First-principles data

HgCd2STe2 [No. 5] by PET-OMat-S (machine-learned potential) -> ΔH_f -0.31 eV atom⁻¹
ordered TiPtSn0.75Si0.25 [No. 25], in the Ti4Pt4Ge3Si lattice by r2SCAN -> mean distance to the closest neighbouring atom 2.512 Å, mean bond length between the Sn site and its 4 nearest neighbours 2.602 Å